Simulation summary

| Formula | System | Theory | Remark | est. post-escape outward K.E. of HfF2O (recoil energy 21.07 eV) [eV] |
|---|---|---|---|---|
| F-modified a-HfO2 (O → 2 F, 10.0 per nm²), initially bare | recoil ejection of HfF from the surface, collective outward-normal kick to HfF including bridging ligands, 5 Hf-O, 2 Hf-F and 1 F-Hf surface bonds, Hf 3.97 Å below the highest atom, 1.19 nm² cell, 0 K | r2SCAN molecular dynamics | not checked against measurements; may be off, as the trajectory didn't conserve energy well; a learned potential made the glass | 0.07 |